PBE+D3(BJ) gives Cu1 O2 Sn1 [P4mm, tetragonal] an average volume per atom of 15.0 Å3/atom.
PBE+D3(BJ) predicts that Va_{In}[0] (site 1 of 2) in Al3 Ga3 In2 N8 [Pm, monoclinic] (32-atom cell, chemical potentials of the pure elements) (remark: doubtful: it includes the strain energy of another functional's geometry) has a defect formation energy of 5.36 eV.
DFT-PBEsol gives P_{O} in sinoite (Si2N2O) (1 in every 6 substituted) a substitution energy E_sub of 6.60 eV.
hybrid DFT (HSE06) predicts that Al1 As1 Ga1 In2 P3 [Cm, monoclinic] has a computed band gap of 1.82 eV.